Computed values

[r²SCAN+D3(BJ)] Fr4ZnP2 (space group R-3m, no. 166), point defect P_{Zn} (q = 0), calculated in a cell of 28 atoms (remark: doubtful: the moment doesn't fit the electron count, so bands are partly filled on this k-mesh): total magnetic moment per cell = 2.75 μB, max. atomic spin moment m_s = 0.486 μB
[HSE06 hybrid DFT] atokite (Pd3Sn), point defect Ti_{Sn}, on 1 of 8 sublattice sites: theoretical energy gap between occupied and unoccupied states = 0.000 eV
[r2SCAN meta-GGA] Ta4InC2As (space group P-6m2, no. 187), point defect Sb_{As}, on 1 of 4 sublattice sites: lattice parameter a = 3.246 angstrom, lattice constant c = 13.23 angstrom, mean dopant–neighbour distance over the 6 closest atoms = 2.737 angstrom, atomic volume change ΔΩ/Ω_0 = 1.223 %
[PET-MAD-S 1.6 (machine-learned potential)] YPtZnAl2 (space group I4mm), (100) surface, 6.1 Å film: surface energy = 1.53 J/m2
[vdW-DF2] ZrPt6Zn5 (space group Cmmm), (010) surface, 6.0 Å film (remark: doubtful: it includes the strain energy of another functional's geometry): surface energy = 0.78 J/m2
[r2SCAN meta-GGA] La2Pd3InSi4 (space group P-4m2): DOS within ~0.4 eV of E_F = 0.329 states/eV per atom
[r2SCAN meta-GGA] V3Co7 (space group C2/m, no. 12), (100) surface plane, 12.4 Å slab (remark: doubtful): DOS within ~0.2 eV of E_F = 0.692 states/eV per atom, DOS spin polarization near E_F = -55.03 %, max. atomic spin moment m_s = 1.888 μB
[HSEsol] Sr2Zn4AlSn3 (space group C222, no. 21), point defect In_{Zn} (site 2 of 3), on 1 of 12 sublattice sites: DOS within ~0.4 eV of E_F = 0.186 states/eV per atom
[HSE06 hybrid DFT] HfNb5C4 (space group C2/m, no. 12), (100) surface plane, 13.2 Å slab: DOS within ~0.2 eV of E_F = 0.395 states/eV per atom
[vdW-DF3-opt2] AuAgSn2 (space group P21/m) (remark: doubtful: it includes the strain energy of another functional's geometry): formation energy per atom = -0.06 eV per atom
[PBEsol+SOC] CoPt3Ni2 (space group Cmmm, no. 65), (010) surface plane, 5.7 Å slab: work function φ = 5.35 eV
[DFT (PBEsol)] AgAuSn (space group F-43m): formation energy per atom = -0.08 eV per atom
[HSE06 hybrid DFT] WRu2Zn (space group Fm-3m, no. 225), (110) surface plane, 4.3 Å slab: theoretical E_gap = 0.00 eV
[r2SCAN meta-GGA] Rb2MnHgCl6 (space group I4/mmm, no. 139) (remark: not the ground state): max. atomic spin moment m_s = 4.504 μB
[r2SCAN meta-GGA] zirconium orthosilicate (ZrSiO4) (space group I41/amd, no. 141), point defect Cr_{Si}, on 1 of 8 sublattice sites: total magnetic moment per cell = 2 μB
[PET-OMAD-S (machine-learned potential)] AgCu5 (space group Cmmm, no. 65): lowest zone-center optical phonon frequency (negative if imaginary) = 120.8 cm^-1
[PET-OMAD-S (machine-learned potential)] Ca2Nb4IrPt3 (space group Amm2, no. 38) (remark: doubtful: it relaxed to a cell whose proportions differ from the given one's by over 8%): G_VRH = 37.11 GPa, Hill Young's modulus E_H = 102.2 GPa, highest Gamma-point phonon wavenumber of the calculated cell = 267.9 cm^-1, alloy formation enthalpy from the I4/mmm parent compounds CaNb2Ir2 and CaNb2Pt2 = 24.54 meV atom⁻¹, Poisson's ratio (Hill) = 0.377, polycrystalline longitudinal sound velocity = 4.364 km s⁻¹
[r²SCAN+rVV10] PbClBr (space group Pnma, no. 62), point defect Bi_{Pb}, on 1 of 8 sublattice sites (remark: doubtful: it relaxed to a cell whose proportions differ from the given one's by over 8%): theoretical largest spacing between adjacent energy levels near the Fermi level = 2.487 eV, theoretical energy gap between occupied and unoccupied states = 0.921 eV
[mBEEF] 6H-barium ruthenate (space group P63/mmc, no. 194), point defect Sr_{Ba} (site 1 of 2), on 1 of 6 sublattice sites: DOS within ~0.4 eV of E_F = 0.635 states/eV per atom
[DFT-LDA] NiCu2Si (space group I-4m2, no. 119), (100) surface plane, 9.0 Å slab: DOS within ~0.2 eV of E_F = 0.400 states/eV per atom
[MACE-MPA-0 (machine-learned potential)] Sc9ZrAl2 (space group P4/mmm, no. 123), point defect In_{Al}, on 1 of 4 sublattice sites: substitution energy E_sub = -0.19 eV
[r2SCAN meta-GGA] Li2Sn2Se3 (space group P-1, no. 2), point defect Ga_{Sn}, on 1 of 10 sublattice sites: lattice parameter a = 4.260 angstrom, b lattice parameter = 6.674 angstrom, lattice constant c = 7.024 angstrom, mean dopant–neighbour distance over the 5 closest atoms = 2.961 angstrom, atomic volume change ΔΩ/Ω_0 = -1.963 %
[DFT-LDA] Mn5Fe, (010) slab, thickness ≈ 11 Å (remark: doubtful): DOS within ~0.2 eV of E_F = 1.677 states/eV per atom, DOS spin polarization near E_F = 8.53 %, max. atomic spin moment m_s = 0.996 μB
[PET-OMat-S (machine-learned potential)] FeB-type TiSi (space group Pnma), Cd substituting for Si, 1 in 16: substitution energy E_sub = 2.55 eV
[r2SCAN meta-GGA] ScZrRuCo (space group F-43m), (110) surface, 6.7 Å film (remark: doubtful): DOS within ~0.2 eV of E_F = 0.978 states/eV per atom
[SOGGA11] VW3Cr4 (space group P4/mmm, no. 123): DOS within ~0.4 eV of E_F = 0.585 states/eV per atom
[r2SCAN meta-GGA] MoIr3 (space group P63/mmc, no. 194), point defect Co_{Ir}, on 1 of 18 sublattice sites: lattice parameter a = 5.483 angstrom, lattice constant c = 4.374 angstrom, mean dopant–neighbour distance over the 12 closest atoms = 2.696 angstrom, atomic volume change ΔΩ/Ω_0 = -1.008 %
[PET-OMat-S+D3(BJ) (machine-learned potential)] BiSbSSeTe (space group Pm): cell volume per atom = 28.6 Å³ per atom
[DFT (PBEsol)] TaPt2Pd (space group Pmmn), (100) surface, 13.6 Å film: work function φ = 5.10 eV
[HSE06 hybrid DFT] Mg6Y3ScCo4 (space group Cm, no. 8): DOS within ~0.4 eV of E_F = 0.369 states/eV per atom
[PBEsol+D3(BJ)] LiSrP (space group P-6m2, no. 187), point defect La_{Sr}, on 1 of 8 sublattice sites (remark: doubtful: it includes the strain energy of another functional's geometry): substitution energy E_sub = -0.07 eV
[DFT-LDA] Sr8AsP5 (space group I-4, no. 82), point defect v_{Sr} (q = 0) (site 2 of 2), calculated in a cell of 28 atoms: DOS within ~0.4 eV of E_F = 0.919 states/eV per atom